First-principles data

formula; space group; case; functional; ħω_max [meV]
Co₃Ge₇; #229; -; r²SCAN; 38
YB2C2; P4/mbm; -; r²SCAN; 170
δ-Al₃Ni₂; -; -; r²SCAN; 51
A-type O₃Y₂; -; mobile holes (h⁺); PBEsol on HSE06 bands; 81
Ca2SnGe2; P4/mbm; -; r²SCAN; 29
AsTeTi; #71; -; r²SCAN; 37
B11 AgTi; #129; -; r²SCAN; 38
LaZn₅; #191; -; r²SCAN; 29